DFT results

| Formula | Symmetry | Case | Method | ΔEf [eV] |
|---|---|---|---|---|
| ordered Ga0.4Al0.6N | R3m | neutral nitrogen-site vacancy (V_N) (site 5 of 5), relative to the pure elements, supercell of 40 atoms | GGA-PBEsol | 5.12 |
| Co11Pd3Ni2 intermetallic | Pm | neutral nickel-site vacancy (V_Ni) (next to 10 Co, 1 Ni and 1 Pd), relative to the pure elements, supercell of 32 atoms | r²SCAN | 1.73 |